## tetragonal PdFePt3Ni3 [P-4m2]
PBE results
density of states within about 0.2 eV of the Fermi level: 0.972 states/eV per atom
spin polarisation near the Fermi level: -41.10 %
largest spin moment on one atom: 3.040 μB